DFT results

According to r2SCAN, CaMg3Al8 [P3m1] has a volume of 19.0 A^3/atom.

At the r²SCANh level, Zr<sub>8</sub>PoO<sub>8</sub>Se<sub>7</sub> [R3] shows a ΔE<sub>f</sub> of -2.57 eV atom⁻¹.

According to an optimally tuned hybrid (PBE-based), PrCsSe<sub>2</sub> [R-3m] (remark: 4f levels left out) has a calculated difference between the minimum direct gap and the fundamental gap with the optimally tuned hybrid functional of 0.55 eV, a tuned amount of Fock exchange in the short range of 35.3 % and a spatial spread of the Wannier orbital on which the hybrid functional is tuned of 2.95 Å².

According to r²SCAN+rVV10, the (100) surface plane of pyrite-type RhTe<sub>2</sub> has a vacuum work function of 4.61 eV.

At the r2SCAN level, Rb4Ag12Al8Cl [Imm2] (no spin) shows a volume of 23.2 A^3/atom.

At the r²SCAN+rVV10 level, Ga<sub>2</sub>GeI<sub>8</sub> [C2/m] shows a magnetization M of 0.00 μ_B/atom.

At the r2SCAN level, Sr<sub>3</sub>Si<sub>4</sub> [Immm] shows a volume of 25.5 A^3/atom.

According to r2SCAN, the (1-11) surface plane of W<sub>8</sub>MgBa<sub>7</sub>O<sub>32</sub> [P1] has an E<sub>surf</sub> of 0.50 J/m².

According to r2SCAN, GaTaHfC [P6<sub>3</sub>mc] has a calculated electronic band gap of 0.00 eV.

According to HSE06, In<sub>4</sub>BaTe<sub>7</sub> [Pmn2<sub>1</sub>] has a calculated electronic band gap of 1.57 eV.

According to r2SCAN, the (110) surface plane of Ni<sub>4</sub>Mg<sub>8</sub>Ca [I4/mmm] (no spin) has an E<sub>surf</sub> of 0.95 J/m².

According to r2SCAN, a neutral oxygen vacancy defect in pyrochlore Ir<sub>2</sub>In<sub>2</sub>O<sub>7</sub> (O-rich) has a defect formation enthalpy ΔH<sub>f</sub> of 3.33 eV.